DFT results

Crystal & Space group & Case & Method & Remark & Electron effective mass m* [m_e] & experimental value \\
\hline
C$_{10}$H$_4$Br$_2$N$_4$S$_4$ & P2$_1$/c & - & DFT-LDA & - & 1.70 & - \\
BeMg$_7$S$_6$Se$_2$ & P3m1 & - & HLE16 & - & 0.46 & - \\
RbAuC$_2$ & P4$_2$/mmc & - & rMGGAC & - & 0.36 & - \\
Li3CrO8 & I-42m & - & vdW-DF2 & doubtful & 3.26 & - \\
C$_8$H$_8$BrNO$_2$ & P2$_1$ & [100], [010] shear strain component = +2.25% & rVV10 & doubtful: the cell isn't fully relaxed & 4.30 & - \\
vacancy-ordered double perovskite Rb2PtCl6 & Fm-3m & +1% (001) biaxial strain, out-of-plane dimension fixed & hybrid DFT (HSE06) & doubtful: the result may have an error that comes from the set-up or the analysis & 0.73 & - \\
WMoO$_6$ & - & 2D form, in-plane ε$_{xx}$ = ε$_{yy}$ = +0.8% & LDA+SOC & - & 0.64 & - \\
SnZn$_2$F$_6$ & P-62m & - & DFT-LDA & - & 0.48 & - \\
SnGe$_3$Te$_4$ & R-3m & - & HLE17 & doubtful & 0.08 & - \\
BiGaCl$_6$ & R-3 & - & GLLB-SC & - & 0.82 & - \\
NaAgBaMnV$_2$O$_8$ & P3m1 & - & DFT (r2SCAN) & - & 0.81 & - \\
Ca$_2$CrO$_3$Br & P4/nmm & - & HSE06+D3(BJ) & not the ground state & 1.90 & - \\
Sc2In2P3F3 & C2 & +1.5% uniaxial strain along [010] & DFT (r2SCAN) & - & 0.29 & - \\
fcc Ar & Fm-3m & - & DFT-LDA & - & 0.50 & electron mass = 0.45 m_e (solid, from Wannier series of methyl iodide impurity, impurity absorption spectra) \\
BaSrGeS$_4$ & P2$_1$/m & -0.8% [100] uniaxial strain & DFT (PBEsol) & - & 0.73 & - \\
CsBrF$_2$ & R-3m & - & AM05 & - & 1.23 & - \\
BaZnGe$_2$O$_6$ & R-3 & using the SrZnGe$_2$O$_6$ cell parameters & DFT (PBEsol) & - & 0.37 & - \\
Cu$_2$ZnCl$_4$ & I-42m & - & DFT (PBEsol) & - & 0.32 & - \\
Cu$_2$MnTiS$_4$ & Fmm2 & using the Cu$_2$MnZrS$_4$ cell parameters & DFT (PBEsol) & - & 0.76 & - \\
Cs2KHfOF5 & I4mm & - & MS2 & - & 0.49 & - \\
2H-CuGaO2 & P63/mmc & +2% uniaxial strain along [0001] & mBJ & - & 0.55 & - \\
PbBeZn2S4 & P3m1 & on the lattice of PbBeZn2Se4 & DFT (r2SCAN) & - & 1.14 & - \\
YScTl$_2$Se$_4$ & P-1 & P-1 site ordering & DFT (PBEsol) & doubtful & 0.81 & - \\
InGeS$_3$ & P-31m & - & vdW-DF3-opt2 & - & 0.16 & - \\
MgBeSi$_2$As$_4$ & I-4 & -3% biaxial strain parallel to (001) & mBEEF & - & 0.34 & - \\
SrZn$_7$O$_8$ & P3m1 & using the CaZn$_7$O$_8$ cell parameters & DFT (r2SCAN) & - & 0.22 & - \\
C7H3BrN4 & P21 & at 1.5 GPa & DFT-LDA & - & 3.26 & - \\
Cd$_2$InSbO$_6$ & R3 & - & DFT (r2SCAN) & - & 0.19 & - \\
ilmenite-type CaSnO$_3$ & - & - & GLLB-SC & - & 0.45 & - \\
CB$_4$Cl$_6$O & R3m & [0001], [11-20] shear strain component = +3% & rMS-RPBEl & doubtful: the result may have an error that comes from the set-up or the analysis & 3.38 & - \\
LiNbO3-type MgTiO$_3$ & R3c & +2.25% [1-100] uniaxial strain & DFT (r2SCAN) & doubtful & 1.96 & - \\
C$_{10}$H$_{24}$P$_2$O$_4$ & C2/m & - & rVV10 & - & 1.99 & - \\